First-principles data

Calculations on orthorhombic AsKMg2O3Zn2 (space group No. 38) with WC (remark: doubtful: the cell and its end members may not have kept one structure) yield an energy of mixing from KZn4AsO3 and KMg4AsO3 in the P-6m2 structure of -39.17 meV/atom.